Calculated properties

Calculations on CsRbO2 (C2221) with LDA (remark: doubtful: it includes the strain energy of another functional's geometry) yield an energy of mixing from CsO and RbO in the Cmce structure of 5.670 meV/atom.